DFT results

Li2BaSiS4 (I-42m) by time-dependent r2SCAN -> main peak of electron energy loss by TDDFT 20.7 eV
Tl2BaSnTe4 (Pnma) by r2SCAN+rVV10 -> density 6.43 g/cm³, energy above competing phases 76 meV/atom, cohesive energy 3.24 eV/atom
Ti2O3 (Immm) by DFT (r2SCAN) -> shear modulus 99 GPa, Young's modulus 254 GPa [measured: Ti2O3 (α-Al2O3 type, R-3c): shear modulus 94.51 GPa (296 K, Hill average of single-crystal constants, ultrasonic pulse)]
SbBO4 (I41/amd) by hybrid DFT (HSE06) -> calculated band gap 3.52 eV